Calculated properties

| Formula | Space group | System | Method | Formation energy [eV/atom] | experiment |
|---|---|---|---|---|---|
| K3AlO3 | C2/m, no. 12 | - | r2SCAN | -2.17 | - |
| BaBr2 | Pca21 | - | r2SCAN | -2.51 | BaBr2 (Pnma): formation enthalpy = -755.3 kJ/mol (298 K) |
| Li2HfS3 | R-3 | - | r²SCAN+rVV10 | -1.73 | - |
| K2MnSbCl | P4/nmm, no. 129 | - | r²SCAN+rVV10 | -1.22 | - |
| Zn3F7 | Cmmm, no. 65 | - | r²SCAN+rVV10 | -2.27 | - |
| L12 Pt3Pb | Pm-3m, no. 221 | - | r²SCANh | -0.19 | - |
| Y2RuPd | Fm-3m, no. 225 | - | r2SCAN | -0.62 | - |
| Mg3Ag | Fm-3m, no. 225 | - | r2SCAN | -0.08 | - |
| Ba2PtTe | Fm-3m, no. 225 | - | r²SCAN+rVV10 | -1.28 | - |
| NbO(PO4) (niobium oxyphosphate) | C2/m, no. 12 | - | r2SCAN | -2.65 | - |
| CsSb2F7 | C2, no. 5 | spin polarisation off | r2SCAN | -2.64 | - |
| La2GaI2 | P-3m1 | - | r²SCAN+rVV10 | -1.22 | - |
| LuOCl (lutetium oxychloride) | P4/nmm, no. 129 | - | HSE06 | -3.14 | LuOCl (phase not stated): formation enthalpy = -227 kcal/mol (298 K) |
| NaLuSe2 | R-3m, no. 166 | - | r²SCAN+rVV10 | -1.94 | - |
| Cs2KSc3Hf2S10 | Cm, no. 8 | - | r²SCAN+rVV10 | -2.00 | - |
| TiSiS4 | C2/m | - | r²SCAN+rVV10 | -1.07 | - |
| Bi2CdTiO6 | R3 | - | HSE06 | -1.72 | - |
| half-Heusler lithium zinc arsenide | - | - | r2SCAN | -0.53 | - |
| Cs2RbYF6 | P-1, no. 2 | - | r2SCAN | -3.58 | - |
| Hg3SbO2F6 | R-3m | - | r²SCAN+rVV10 | -1.60 | - |
| Hg2SnCl4 | I4/m, no. 87 | - | r²SCAN+rVV10 | -0.75 | - |
| K2BaMgPt | P4/nmm, no. 129 | - | PBEsol | -0.37 | - |
| vaterite calcium carbonate (Ama2 model) | - | - | r2SCAN | -2.39 | CaCO3 (calcite, R-3c): formation enthalpy = -1206.9 kJ/mol |
| CaMgPt | I4/mmm, no. 139 | - | PBEsol | -0.70 | - |